Computed values

| Crystal | Case | Theory | Remark | O 1s binding energy shift without final-state effects, relative to the O average in the defect-free film [eV] | O 1s BE shift (initial state only, same atom, defective minus pristine) [eV] |
|---|---|---|---|---|---|
| amorphous In-Ga-O with In:Ga = 1:2 | O atom (bonded to 1 In and 2 Ga; 3.77 Å from the defect) at interstitial H (charge +1; as a hydroxyl; nearest metals Ga at 2.3 Å, Ga at 2.7 Å, In at 2.7 Å, Ga at 2.8 Å and Ga at 2.9 Å) | r²SCAN | not checked against measurements; a learned potential made the glass; includes a lasting rearrangement of the glass; without the cell's charged background, about 0.2 eV higher per unit of positive charge; with the core hole its sign may differ | -0.10 | -0.03 |